Computed values

Crystal; System; Method; Remark; Result
CH3CH2O(ads) on Ru(0001) at a preadsorbed dmpd coverage of 1.3 nm⁻²; 1.59 nm² cell, dmpd: 2,4-dimethylpentadienyl; rev-vdW-DF2; -; "adsorbate net charge from Bader charge analysis -0.51 e; work-function difference between the surface with and without the adsorbate -0.24 eV; largest harmonic frequency of the adsorbed species 3001 cm-1"
atomic I adsorbed on Si-terminated CoSi2(111) precovered with 4.0 (Cp) per nm²; lateral cell area: 1.49 nm²; rev-vdW-DF2; "the layer rearranges into a higher form than its reference, and a lower one may exist; the layer has a lower arrangement that the search missed"; "adsorbate net charge from Bader charge analysis -0.30 e; work-function difference between the surface with and without the adsorbate 0.17 eV; largest harmonic frequency of the adsorbed species 106 cm-1"
SiHI2 adsorbed on Si-terminated PtSi(011) (axes b < a < c) precovered with 3.8 CH3 per nm²; lateral cell area: 1.58 nm²; rev-vdW-DF2; -; "adsorbate net charge from Bader charge analysis -0.19 e; work-function difference between the surface with and without the adsorbate 0.11 eV; largest harmonic frequency of the adsorbed species 2135 cm-1"
CHOH adsorbed on Rh(111) precovered with 3.0 PF3 per nm²; 1.01 nm² cell; rev-vdW-DF2; an adsorbed state may be short-lived; "adsorbate net charge from Bader charge analysis -0.04 e; work-function difference between the surface with and without the adsorbate -0.02 eV; largest harmonic frequency of the adsorbed species 3411 cm-1"
CH3O adsorbed on the (211) face of iridium with an existing adlayer of 1.6 acac/nm²; 1.82 nm² cell, acac: acetylacetonate; rev-vdW-DF2; "the layer has a lower arrangement that the search missed; the search may have missed a lower arrangement of the layer"; "adsorbate net charge from Bader charge analysis -0.41 e; work-function difference between the surface with and without the adsorbate -0.10 eV; largest harmonic frequency of the adsorbed species 3000 cm-1"
acetylacetone (enol) adsorbed on α-quartz SiO2(10-10) with 7.6 vicinal silanols per nm²; coverage 0.76 per nm², intact; r2SCAN+rVV10; -; "Q_Bader(adsorbate), net 0.05 e; vacuum-level change caused by the adsorbate -0.82 eV"
MoBr4 adsorbed on Si-terminated tetragonal MoSi2(112) precovered with 4.0 N(CH3)2 per nm²; 1.24 nm² cell; rev-vdW-DF2; an adsorbed state may be short-lived; "adsorbate net charge from Bader charge analysis -0.27 e; work-function difference between the surface with and without the adsorbate 0.79 eV; largest harmonic frequency of the adsorbed species 297 cm-1"
HfH(cyclo[CCHCHCHCH])Cp(NH)Cl adsorbed on Hf/N-terminated HfN(100); -; rev-vdW-DF2; some starts fell apart, so it may be short-lived; "adsorbate net charge from Bader charge analysis -1.90 e; adsorption-induced work function change at a coverage of one adsorbate per 1.54 nm² 0.45 eV; largest harmonic frequency of the adsorbed species 3431 cm-1"
RuCp2 adsorbed on hydroxylated α-Al2O3(0001), with 5.1 terminal OH and 5.1 bridging OH per nm²; coverage 0.73 per nm², intact; r2SCAN+rVV10; a bond of the surface opens; "Q_Bader(adsorbate), net 0.11 e; vacuum-level change caused by the adsorbate -1.29 eV"
Rh(CH2CHCH2)(CO) adsorbed on the Si-terminated (011) surface of MnP-type RhSi (axes b < a < c) with 6.3 Cl per nm² adsorbed beforehand; lateral cell area: 1.58 nm²; rev-vdW-DF2; -; "adsorbate net charge from Bader charge analysis -0.15 e; work-function difference between the surface with and without the adsorbate -0.38 eV; largest harmonic frequency of the adsorbed species 3162 cm-1"
pyridine adsorbed on bare GaSb(110); coverage 0.63 per nm², intact; r2SCAN+rVV10; -; "Q_Bader(adsorbate), net 0.05 e; vacuum-level change caused by the adsorbate -0.84 eV"
W(CH3) at Si-terminated WSi2(112) (tetragonal polymorph) precovered by 4.8 CH per nm²; lateral cell area: 1.24 nm²; rev-vdW-DF2; the surface itself rearranges; "adsorbate net charge from Bader charge analysis 0.09 e; work-function difference between the surface with and without the adsorbate 0.11 eV; largest harmonic frequency of the adsorbed species 2995 cm-1"
Si2H6/Si-terminated TaSi2(10-12) with an Cl precoverage of 9.2 nm⁻²; lateral cell area: 1.53 nm²; rev-vdW-DF2; "the surface itself rearranges; the layer rearranges into a lower form than its reference; it may split as it lands; may include a further rebuilding of the surface; the layer is metastable"; "adsorbate net charge from Bader charge analysis 0.01 e; work-function difference between the surface with and without the adsorbate 0.05 eV; largest harmonic frequency of the adsorbed species 2175 cm-1"
atomic nitrogen on bromine-terminated silicon (100) (2×1) with one bromine per dimer atom; coverage of 0.85 nm⁻²; r2SCAN+rVV10; "distant slab atoms move, so it may depend on the cell's size; a bond of the surface opens"; "Q_Bader(adsorbate), net -2.35 e; vacuum-level change caused by the adsorbate -0.06 eV; size of the Hirshfeld-partitioned spin moment on the adsorbed species 0.04 μ_B"
SiH3SiH2/CH2CHCH2-covered δ-Ni2Si(100) (b < a < c, Ni-terminated, 2.9 CH2CHCH2/nm²); lateral cell area: 1.05 nm²; rev-vdW-DF2; "the layer rearranges into a higher form than its reference, and a lower one may exist; an adsorbate has partly split"; "adsorbate net charge from Bader charge analysis 0.24 e; work-function difference between the surface with and without the adsorbate 0.06 eV; largest harmonic frequency of the adsorbed species 2117 cm-1"
trisilylamine adsorbed on Ge(100)-(2×1), with one Cl on each dimer atom; coverage 0.78 per nm², intact; r2SCAN+rVV10; at best metastable, as a reacted form is lower in r2SCAN+rVV10; "Q_Bader(adsorbate), net 0.01 e; vacuum-level change caused by the adsorbate -0.03 eV"